Computed values

Q: What does DFT (r2SCAN) give for CeV2O5 (space group Pbam) (temperature: 300)?
A: The Γ_4ph/Γ_total of heat-carrying phonons at room temperature (r2SCAN, BTE) is 3.3 % and the MFP below which phonons contribute 50% of κ_lat at room temperature (r²SCAN, BTE) is 44.2 nm.